Simulation summary

Crystal & Symmetry & Case & Functional & Remark & Result \\
\hline
monoclinic hafnium dioxide & No. 14 & carbon–zirconium defect pair (C_{O}–Zr_{Hf}), charge +3, at a 3-fold site of O, C1 symmetry, local vibrational mode: the highest of 2 & HSE06 at r2SCAN's lattice & its lab check passed, but had no case like this & harmonic wavenumber ν̃ 1083 cm⁻¹ \\
amorphous In-Ga-Zn oxide (In:Ga:Zn = 5:1:3) & - & Zn atom (bonded to 4 O at 1.94 to 2.01 Å), defect-free, quenched sample 4 & r2SCAN with semicore states & such values missed their lab check; a learned potential made the glass & ⁶⁷Zn quadrupole coupling C_Q (eQV_zz/h) 16.2 MHz \\
polar orthorhombic Hf0.5Zr0.5O2 with Ti substituting for 6.25% of the cations & - & (111)-oriented film at +2% epitaxial strain, biaxial, one Hf15Zr15Ti2O64 special quasirandom structure, uniform switching in which polar layers become spacers and vice versa & DFT-LDA & not checked against measurements; another path to the same state is lower & ΔE_sw (switching barrier) 88.1 meV per formula unit \\
gas-phase reaction PH2(tBu) + NH3 → PH2(NH2) + isobutane & - & - & ωB97M(2)//PBE0-D3(BJ) & not checked against measurements; the barrier from the reactants' complex may be much higher & enthalpy of activation, ΔH‡, at T = 298 K for a single step, with separated reactants as the zero of enthalpy 290.6 kJ mol⁻¹ \\
In-doped wurtzite ZnO with In on 4.17% of cation sites and charge-compensating vacancies on 2.08% of cation sites & - & no applied stress, one quasirandom Zn45In2O48 supercell, lowest-energy route found for polarity inversion of 48 f.u., path unconstrained & r2SCAN+rVV10 & not checked against measurements & ΔE_sw (switching barrier) 54.0 meV per formula unit \\
gas-phase dissociative ionization e⁻ + SiMe3(CF3) → SiMe3 + CF3⁺ + 2 e⁻ & - & - & PBE0-D3(BJ)//ωB97X-D3(BJ) & not checked against measurements & 0 K thermochemical limit for the reaction 12.85 eV \\
non-crystalline Si3N4 with surface concentrations [NH2] = 4.3 nm⁻² and [NH] = 4.3 nm⁻² & - & etch step (*N)3Si(NH2) + H2O(g) → (*N)3Si(OH) + NH3(g) (H2O replacing NH2), surface Si with pre-reaction bonds to N of 1.72, 1.75, 1.77 and 1.77 Å, of which the 1.72 Å one breaks, lateral cell area 1.16 nm² & r2SCAN+rVV10 & not checked against measurements; one patch of a glass that a learned potential made; one site of one small amorphous model; the surface is metastable, as it has a lower form & adsorption energy E_ads before reaction (negative = exothermic) -0.74 eV \\
bond scission of adsorbed SiHCl3 that gives SiHCl2* and Cl* on iridium (111) & - & - & optB88-vdW//rev-vdW-DF2 & the same calculation in rev-vdW-DF2 missed its lab check; it probably has a faster way to split; the saddle is mainly another motion than the bond's breaking & barrier height from the adsorbed reactant to the transition state 0.60 eV; E_TS − E(gas-phase reactant) 0.03 eV \\
a-InZnO (In:Zn = 1:2) & - & hydroxyl's O at interstitial H (charge -1; with two electrons trapped on metals) & r2SCAN ΔSCF & a learned potential made the glass; most sites may ionize in a larger cell; some sites include a lasting rearrangement of the glass; most sites are probably less stable than at charge +1 & dispersion (1 s.d.) of oxygen 1s core-level shifts among 8 sites 0.57 eV \\
gaseous GeCl(OH)2 & - & name: chlorodihydroxogermanium & ωB97M-V//ωB97X-D3(BJ) & not checked against measurements & VIE 9.24 eV; IP_ad 7.98 eV; vertical electron affinity EA_v 2.05 eV; adiabatic electron affinity (EA_a) 3.13 eV; vertical electron detachment energy of the anion 3.99 eV \\
pristine Cu(111) & - & reaction [C4H9S]* + Ru(dmbd)(CO)3 → [C4H9S]Ru(dmbd)(CO)2* + CO (Ru(dmbd)(CO)3 = tricarbonyl(2,3-dimethylbutadiene)ruthenium) at a full inhibitor layer of butanethiol (bound by BuSH → C4H9S* + ½ H2; 6.1 per nm²), less one molecule per cell,, 1.48 nm² periodic slab model & r2SCAN+rVV10 & a spectator ligand has slipped on or left its metal & r‡(Ru–S) for the reacting atoms 2.65 Å; r‡(Ru–C) for the reacting atoms 3.15 Å \\
amorphous SiO2 surface at a coverage of 4.1 OH per nm² & - & C atom (in C4H10OSi; bonded to 2 H and 2 C) of the adsorbed product of the step O-H* + O-Si(nPr)(OMe)2* → (O)2Si(nPr)(OMe)* + MeOH (earlier: Si(nPr)(OMe)3 binds at O-H and loses OMe as MeOH), adsorbed at a surface density of 0.69 × 10¹⁴ per cm² & r2SCAN ΔSCF on r2SCAN+rVV10 geometries & not checked against measurements; one small patch, and a learned potential made the glass; the surface is metastable, as it has a lower form; the product may have lower forms & core-level C 1s binding-energy shift (relative to C bonded to 2 H and 2 C in gaseous Si(nPr)(OMe)3) 0.26 eV; initial-state part of the C 1s shift (relative to C bonded to 2 H and 2 C in gaseous Si(nPr)(OMe)3) 0.74 eV; final-state (screening) part of the C 1s shift (relative to C bonded to 2 H and 2 C in gaseous Si(nPr)(OMe)3) -0.48 eV \\
NH3 attack on a Si(GeH3)(OH)2-GeH3 cluster representing SiGe with Si–Ge bond rupture in aqueous medium & - & 3 additional explicit water molecules, 1 M etchant, associative mechanism & ωB97M-V/C-PCM//B3LYP-D4 & this method missed its lab check & ΔG of the reactant complex vs. separated reactants (25 °C) 21.5 kJ mol⁻¹; Gibbs free energy of the first transition state (Si-N bond formation) relative to the separated reactants at 25 °C 45.0 kJ mol⁻¹; ΔG for forming the first intermediate, an adduct, from the separate reactants at 25 °C 44.4 kJ mol⁻¹; relative free energy of the bond-cleaved second intermediate bearing a new group on its center (25 °C, sum of isolated reactants set to zero) 70.9 kJ mol⁻¹; ΔG(TS3, H transfer) vs. separated reactants at 25 °C 70.9 kJ mol⁻¹; ΔG of the product complex vs. separated reactants (25 °C) -33.5 kJ mol⁻¹ \\
reaction RhF* + H* → Rh* + HF* on Si-terminated MnP-type RhSi(011) (axes b < a < c) & - & - & RPBE//rev-vdW-DF2 & this method puts whole depositions too far uphill; a bond is so stretched that an adsorbate may be little more than its pieces & surface reaction energy ΔE, each adsorbate in its own cell 0.84 eV \\
bare Co(0001) & - & ordered monolayer of the alkyne C14H26 (R-C≡CH → RCC* + ½ H2, R = dodecyl), 4.76 molecules per nm², 1 per cell & rev-vdW-DF2 & this kind of calculation missed its lab check; such changes were mostly too negative & work function shift relative to the uncoated surface -1.40 eV \\
indium gallium zinc oxide (InGaZnO4) & No. 10 & nitrogen–nitrogen defect pair (N_{O}–N_{O}), Ga and Zn ordered in rows, charge +1, Ci but nearly C2h symmetry, atom: one of the defect's two N, with 1 N, 1 Ga and 2 Zn as neighbours & r2SCAN meta-GGA & the defect has a further local mode, which wasn't calculated & on-site IFC along the stiffest principal axis (rest of the lattice fixed) 32.0 eV/Å²; on-site IFC (intermediate axis, other atoms fixed) 20.8 eV/Å²; on-site force constant along the softest direction (all other atoms fixed) 6.38 eV/Å² \\